Task: estimate the CAM-B3LYP result for Hg₅MgS₃Se₃ (P3m1, trigonal).
Answer: atomic volume 27.3 Å^3/atom

Q: What does r²SCAN give for Cd2Zn4SeTe5 (P3m1)?
A: The electron band mass is 0.12 m₀.

Task: estimate the TM result for MoTa₂W (P4mm, tetragonal).
Answer: atomic volume 16.7 Å^3/atom

Q: What does r²SCAN+D3(BJ) give for CaHf₂N₄Sr (P4mm, tetragonal) (+1.6% biaxial strain in the (001) plane, other dimensions held)?
A: The calculated smallest direct gap is 2.018 eV.

Task: estimate the HSE06+D3(BJ) result for Al4Se4BrClI2 (P1).
Answer: formation energy from the elements -1.12 eV per atom

Task: estimate the HISS result for CdRhNiSn (F-43m).
Answer: stiffness matrix element C44 62.62 GPa and Poisson's ratio from the Hill-averaged bulk and shear moduli 0.435

Task: estimate the GGA-PBEsol result for AgS₂Sc (P3m1, trigonal).
Answer: directionally averaged hole effective mass (harmonic mean) 0.435 m₀, G_Hill 21.68 GPa, E_VRH 59.64 GPa, stiffness matrix element C11 115.0 GPa and stiffness matrix element C12 53.79 GPa

Task: estimate the TM result for FeV₃ (Pm3̄n, cubic) (-2.25% biaxial strain in the (001) plane).
Answer: atomic volume 12.0 Å^3/atom

Task: estimate the r²SCAN result for CoIrSi₂Sr (I4̄m2, tetragonal).
Answer: electronic density of states near the Fermi level (within about 0.2 eV) 0.285 states/eV per atom, direction-averaged Drude plasma frequency 3.890 eV, ω_p (basal plane) 3.426 eV, bare c-axis plasma frequency ω_p,c 4.682 eV, directionally averaged resistivity–mean free path product 20.38 10⁻¹⁶ Ω m² and basal-plane ρλ 23.71 10⁻¹⁶ Ω m²

Q: What does CHGNet 0.3.0 (machine-learned potential) give for BaPt₂Zn₂ (I4/mmm, tetragonal)?
A: The lowest optical phonon frequency at Γ (imaginary shown as negative) is 27.42 cm^-1.

Q: What does r²SCAN give for Cl₂Cs₂H₄K₃Na (C2, monoclinic)?
A: The mass density is 2.181 g/cm³, the average nearest-neighbor distance ⟨d_NN⟩ is 2.716 Å, the length of lattice vector a is 6.878 Å, the cell length b is 15.47 Å, the lattice constant c is 6.882 Å and the ∠(a, c) of the conventional cell is 90.12 °.

Task: estimate the r²SCAN-L result for CuNbRu (I4mm, tetragonal).
Answer: atomic volume 14.7 Å^3/atom

Task: estimate the PET-OMat-S (machine-learned potential) result for RuSn (P6₃/mmc, hexagonal).
Answer: atomic volume 20.0 Å^3/atom

Q: What does r²SCAN give for BaCa₃MgTe₅ (Cm, monoclinic)?
A: The atomic volume is 33.5 Å^3/atom.

Task: estimate the LDA (VWN) result for Cu₄GaLa (Cmmm, orthorhombic).
Answer: calculated electronic band gap 0.00 eV

Q: What does GGA-PBEsol give for MgGa2HfO6 (R3) (-2.4% uniaxial strain along [11-20])?
A: The atomic volume is 10.4 Å^3/atom.

Q: What does SCAN give for chalcopyrite zinc germanium diphosphide?
A: The calculated smallest direct gap is 1.605 eV.
In experiments on it, the smallest direct gap is 2.39 eV (300 K, reflectance spectra).

Task: estimate the PET-OMat-S+D3(BJ) (machine-learned potential) result for MgTe (Fm-3m) (+4.5% biaxial strain in the (111) plane).
Answer: energy difference ΔE with respect to the unstrained lattice 31.77 meV per atom and mean in-plane normal stress in the tension-positive convention 4.084 GPa

Q: What does PET-MAD-S 1.6+D3(BJ) (machine-learned potential) give for AsBa₂NSr (P4/mmm, tetragonal) (remark: without LO-TO splitting)?
A: The highest Γ-point phonon frequency is 198 cm^-1.

Q: What does GGA-PBEsol give for Ca4SnTe5 (I4/mmm)?
A: The directionally averaged hole effective mass (harmonic mean) is 0.096 m₀.

Task: estimate the r²SCAN+rVV10 result for AlO₆Pb₂Ta (Fm3̄m, cubic).
Answer: directionally averaged hole effective mass (harmonic mean) 0.454 m₀

Task: estimate the GGA-PBEsol result for LiNbO3-type MgTiO3 (R3c).
Answer: static k value 23.4
Experiment gives MgTiO3 (R-3) a static permittivity of 17.

Task: estimate the r²SCAN result for SiSrY (P4/nmm, tetragonal).
Answer: formation energy from the elements -0.50 eV per atom

Task: estimate the PET-OMat-S+D3(BJ) (machine-learned potential) result for MoN2 (P63/mmc) (at 10 GPa).
Answer: lattice thermal conductivity at 300 K, averaged over x, y and z 180.4 W/m·K, κ_L perpendicular to c at 300 K 184.0 W/m·K, c-axis lattice thermal conductivity at 300 K 173.2 W/m·K and mean phonon thermal conductivity κ_ph at 300 K, excluding phonon-isotope scattering 292.9 W/m·K